Calculated properties

Calculations on ordered In₀.₅Ga₀.₅As₀.₂₅P₀.₅Sb₀.₂₅ [P2, monoclinic] (-2% isotropic strain within the (100) plane) with DFT-PBEsol yield an energy relative to the unstrained cell of 5.913 meV/atom and a mean in-plane stress, positive in tension of -1.925 GPa.

With DFT (r2SCAN), we obtain for MgZnSSe [R3m] (-1.5% biaxial strain in the (10-10) plane) an energy relative to the unstrained cell of 3.335 meV/atom and a mean in-plane stress, positive in tension of -1.578 GPa.

With r²SCAN+rVV10, we obtain for the In-Au-Ni-Sn compound InAuNiSn [P3m1, trigonal] (+1.5% isotropic strain within the (112̄0) plane) (remark: doubtful) an energy relative to the unstrained cell of 3.346 meV/atom.

Calculations on cadmium lead fluoride (CdPbF₆) [R3̄, rhombohedral] (+1.5% isotropic strain within the (0001) plane) with DFT (r2SCAN) yield an energy relative to the unstrained cell of 0.323 meV/atom and a mean in-plane stress, positive in tension of 0.206 GPa.

With rVV10, we obtain for ZrS2 [P63mc] (+3% uniaxial strain along [11-20], other dimensions held) an energy relative to the unstrained cell of 8.035 meV/atom and a uniaxial stress, positive in tension of 3.575 GPa.

With r²SCAN-L, we obtain for ordered W₀.₅Mo₀.₅O₂ [Cmmm, orthorhombic] ([001] axis strained uniaxially by -2.25%) (remark: doubtful) an energy relative to the unstrained cell of 7.566 meV/atom.

Calculations on the Zr-Ag-Zn compound Zr₃AgZn₂ [P4/mmm, tetragonal] (+0.8% isotropic strain within the (001) plane) with PET-MAD-S 1.6 (machine-learned potential) yield an energy relative to the unstrained cell of 0.207 meV/atom and a mean in-plane stress, positive in tension of 0.200 GPa.

With DFT (LDA), we obtain for LiLa2AuO2Se2 [P-4m2] (+2.4% biaxial strain in the (001) plane, other dimensions held) an energy relative to the unstrained cell of 12.61 meV/atom and a mean in-plane stress, positive in tension of 4.556 GPa.

With r²SCAN+SOC, we obtain for body-centered tetragonal In (under biaxial strain of +3% in the (100) plane, other dimensions fixed) (remark: doubtful) an energy relative to the unstrained cell of 13.04 meV/atom.

With Tersoff (force field), we obtain for zinc oxide (ZnO) [I4cm, tetragonal] (-3% isotropic strain within the (110) plane) (remark: doubtful: it relaxed to a cell whose proportions differ from the given one's by over 8%) an energy relative to the unstrained cell of 491.4 meV/atom and a mean in-plane stress, positive in tension of -161.8 GPa.

Calculations on AlBN2 [Pm] (-0.75% biaxial strain in the (100) plane) with rev-vdW-DF2 yield an energy relative to the unstrained cell of 1.047 meV/atom and a mean in-plane stress, positive in tension of -2.288 GPa.

Calculations on calcium aluminum selenide (Ca₂Al₂Se₅) [P3̄m1, trigonal] (under biaxial strain of +1.5% in the (0001) plane, other dimensions fixed) with r²SCAN+D3(BJ) yield an energy relative to the unstrained cell of 4.018 meV/atom and a mean in-plane stress, positive in tension of 1.618 GPa.

Calculations on ordered In₀.₇₅Ga₀.₂₅Te₀.₅Se₀.₂₅S₀.₂₅ [Cm, monoclinic] (applied [001]–[010] shear of +4.5%) with r²SCAN+D3(BJ) yield an energy relative to the unstrained cell of 4.659 meV/atom and a shear stress of 1.054 GPa.

Calculations on D022 TaAl₃ [I4/mmm, tetragonal] (applied [100]–[001] shear of +0.75%) with PET-OMAD-S (machine-learned potential) yield an energy relative to the unstrained cell of 0.231 meV/atom and a shear stress of 0.641 GPa.

Calculations on hexagonal LiO (+0.8% isotropic strain within the (101̄0) plane) with PET-MAD-S 1.6 (machine-learned potential) yield an energy relative to the unstrained cell of 0.598 meV/atom and a mean in-plane stress, positive in tension of 1.494 GPa.

Calculations on Pb₄SnS₄Se [R3̄m, rhombohedral] (under biaxial strain of +2% in the (0001) plane, other dimensions fixed) with vdW-DF-cx yield an energy relative to the unstrained cell of 7.971 meV/atom and a mean in-plane stress, positive in tension of 2.416 GPa.

With PET-MAD-S 1.6 (machine-learned potential), we obtain for zinc-blende ZnS (-2% isotropic strain within the (111) plane) an energy relative to the unstrained cell of 7.642 meV/atom and a mean in-plane stress, positive in tension of -3.236 GPa.

Calculations on 15R-SiC [R3m, rhombohedral] (+0.8% isotropic strain within the (112̄0) plane) with DFT (r2SCAN) yield an energy relative to the unstrained cell of 2.354 meV/atom and a mean in-plane stress, positive in tension of 4.512 GPa.

With TM, we obtain for AgCd2AlTe4 [I-42m] (+3% biaxial strain in the (001) plane) an energy relative to the unstrained cell of 5.533 meV/atom and a mean in-plane stress, positive in tension of 0.919 GPa.

Calculations on rubidium yttrium indium sulfide (RbY₂InS₄) [P6̄m2, hexagonal] (+2% isotropic strain within the (112̄0) plane) with DFT (r2SCAN) yield an energy relative to the unstrained cell of 6.032 meV/atom and a mean in-plane stress, positive in tension of 1.781 GPa.

With DFT-PBEsol, we obtain for hexagonal ZnTe [P6₃mc, hexagonal] (under biaxial strain of +2.4% in the (101̄0) plane, other dimensions fixed) an energy relative to the unstrained cell of 11.25 meV/atom and a mean in-plane stress, positive in tension of 2.548 GPa.

Calculations on ordered In₀.₅Ga₀.₂₅Al₀.₂₅N [P4̄2m, tetragonal] (-1% isotropic strain within the (001) plane) with MS-B86bl yield an energy relative to the unstrained cell of 1.913 meV/atom and a mean in-plane stress, positive in tension of -1.981 GPa.

With DFT-PBEsol, we obtain for the Ba-Mn-Sn compound BaMn₂Sn₂ [I4/mmm, tetragonal] (applied [100]–[001] shear of +0.75%) (remark: doubtful: a reported test of magnetic order or of stability may not show what is said of it) an energy relative to the unstrained cell of -0.342 meV/atom and a shear stress of -0.321 GPa.

With DFT-PBEsol, we obtain for InAl₅As₃Sb₃ [P3m1, trigonal] (-1.5% isotropic strain within the (112̄0) plane) an energy relative to the unstrained cell of 4.515 meV/atom and a mean in-plane stress, positive in tension of -1.811 GPa.

Calculations on gallium sulfide (GaS) [R3̄m, rhombohedral] (applied [112̄0]–[0001] shear of +0.75%) with PET-OMat-S+D3(BJ) (machine-learned potential) yield an energy relative to the unstrained cell of 0.047 meV/atom and a shear stress of 0.081 GPa.

Calculations on V6Mo [R-3] (-3% biaxial strain in the (0001) plane) with MACE-MPA-0 (machine-learned potential) yield an energy relative to the unstrained cell of 15.61 meV/atom and a mean in-plane stress, positive in tension of -6.810 GPa.

With r²SCAN+D3(BJ), we obtain for rhombohedral Bi2Te3 [R-3m] (-1.5% uniaxial strain along [11-20]) an energy relative to the unstrained cell of 1.281 meV/atom and a uniaxial stress, positive in tension of -0.786 GPa.

With r²SCAN+D4, we obtain for Rb₂SCl₆ [Fm3̄m, cubic] ([111] axis strained uniaxially by +1%) an energy relative to the unstrained cell of 0.241 meV/atom and a uniaxial stress, positive in tension of 0.286 GPa.

With DFT (r2SCAN), we obtain for ytterbium nickel silicide (YbNi₂Si₂) [I4/mmm, tetragonal] (+1.5% isotropic strain within the (100) plane) an energy relative to the unstrained cell of 4.650 meV/atom and a mean in-plane stress, positive in tension of 3.405 GPa.

Calculations on epsilon-Ag3Sn [Pmmn] (-1.5% uniaxial strain along [010]) with r²SCAN+SOC yield an energy relative to the unstrained cell of 1.019 meV/atom and a uniaxial stress, positive in tension of -1.277 GPa.

Calculations on ordered W₀.₂₅Mo₀.₇₅SeTe [P3m1, trigonal] (applied [11̄00]–[112̄0] shear of +3.38%) with r²SCAN+D3(BJ) yield an energy relative to the unstrained cell of 5.071 meV/atom and a shear stress of 2.098 GPa.

With N12, we obtain for GaAl₃N₃As [P3m1, trigonal] (-2.4% isotropic strain within the (0001) plane) (remark: doubtful) an energy relative to the unstrained cell of 4.980 meV/atom.